When Hf2NbNi6Ga3 (space group Immm, no. 71) is calculated with DFT-PBEsol, the volume is 13.3 Å³ per atom. When MgPd2Ga (space group P4/mmm, no. 123) is calculated with SCAN, the volume is 14.7 Å³ per atom. We ran DFT-PBEsol on RhNiCuSn (space group F-43m, no. 216) and found that its volume is 13.7 Å³ per atom. When AgGaI4 (space group I-4, no. 82) (at 3 gigapascals) is calculated with DFT-r2SCAN, the volume is 34.2 Å³ per atom.